{"compound": "neutral Ge atom interacting with a neutral Lu atom in vacuum", "system": "most stable electronic state found", "method": "scalar-relativistic r²SCAN", "highest occupied molecular orbital energy at a separation of 2.4 Å [eV]": -4.08}
{"compound": "an isolated pair of neutral S and Tc atoms", "system": "lowest electronic state found", "method": "scalar-relativistic r²SCAN", "highest occupied molecular orbital energy at a separation of 1.2 Å [eV]": -3.88, "highest occupied molecular orbital energy at a separation of 1.3 Å [eV]": -4.13, "highest occupied molecular orbital energy at a separation of 1.4 Å [eV]": -4.23, "highest occupied molecular orbital energy at a separation of 1.5 Å [eV]": -4.26, "highest occupied molecular orbital energy at a separation of 1.6 Å [eV]": -4.46, "highest occupied molecular orbital energy at a separation of 1.8 Å [eV]": -4.76}
{"compound": "neutral N atom interacting with a neutral Ba atom in vacuum", "system": "most stable electronic state found", "method": "scalar-relativistic r²SCAN", "highest occupied molecular orbital energy at a separation of 0.2 Å [eV]": -2.58, "highest occupied molecular orbital energy at a separation of 0.25 Å [eV]": -2.02, "highest occupied molecular orbital energy at a separation of 0.3 Å [eV]": -3.31, "highest occupied molecular orbital energy at a separation of 0.35 Å [eV]": -1.05, "highest occupied molecular orbital energy at a separation of 0.4 Å [eV]": -2.50, "highest occupied molecular orbital energy at a separation of 0.45 Å [eV]": -2.68}
{"compound": "neutral Cl atom interacting with a neutral Bi atom in vacuum", "system": "most stable electronic state found", "method": "scalar-relativistic r²SCAN", "highest occupied molecular orbital energy at a separation of 2.2 Å [eV]": -5.13}
{"compound": "neutral Br atom interacting with a neutral Ta atom in vacuum", "system": "most stable electronic state found", "method": "scalar-relativistic r²SCAN", "highest occupied molecular orbital energy at a separation of 0.35 Å [eV]": -2.80, "highest occupied molecular orbital energy at a separation of 0.4 Å [eV]": -2.69, "highest occupied molecular orbital energy at a separation of 0.45 Å [eV]": -3.16, "highest occupied molecular orbital energy at a separation of 0.5 Å [eV]": -3.25, "highest occupied molecular orbital energy at a separation of 0.6 Å [eV]": -3.88, "highest occupied molecular orbital energy at a separation of 0.7 Å [eV]": -3.94}
{"compound": "neutral P atom interacting with a neutral Kr atom in vacuum", "system": "most stable electronic state found", "method": "scalar-relativistic r²SCAN", "highest occupied molecular orbital energy at a separation of 1.1 Å [eV]": -2.96, "highest occupied molecular orbital energy at a separation of 1.2 Å [eV]": -3.08, "highest occupied molecular orbital energy at a separation of 1.3 Å [eV]": -3.22, "highest occupied molecular orbital energy at a separation of 1.4 Å [eV]": -3.38, "highest occupied molecular orbital energy at a separation of 1.5 Å [eV]": -3.52, "highest occupied molecular orbital energy at a separation of 1.6 Å [eV]": -3.65}
{"compound": "an isolated pair of neutral Ge and Zr atoms", "system": "lowest electronic state found", "method": "scalar-relativistic r²SCAN", "highest occupied molecular orbital energy at a separation of 0.3 Å [eV]": -3.70, "highest occupied molecular orbital energy at a separation of 0.35 Å [eV]": -2.60, "highest occupied molecular orbital energy at a separation of 0.4 Å [eV]": -3.44, "highest occupied molecular orbital energy at a separation of 0.45 Å [eV]": -4.30, "highest occupied molecular orbital energy at a separation of 0.5 Å [eV]": -4.73, "highest occupied molecular orbital energy at a separation of 0.6 Å [eV]": -3.88}